Calculations on the SiHFBr₂ structure with VASP (vdW-DF2) yield a lattice energy of the crystal (UL) of 54.1 kJ/mol, a molar volume Vm of 75.6 cm³/mol and a density ρ of 2.75 g/cm^3. Calculations on the CBrI(CH₃)(CN) structure with r2SCAN-D4 yield a lattice energy of the crystal (UL) of 65.4 kJ/mol and a molar volume Vm of 93.9 cm³/mol.